Computed values

Task: estimate the HSE06 result for Ni2AuZn (P4/mmm) (at 7.5 GPa) (remark: doubtful: the cell isn't fully relaxed).
Answer: volume 13.0 Å³/atom

Task: estimate the r²SCAN result for RbCaVI2Cl4 (C2, No. 5) (NM calculation) (remark: doubtful: it includes the strain energy of another functional's geometry).
Answer: ΔE with respect to the FM-initialized state 1644 meV per V atom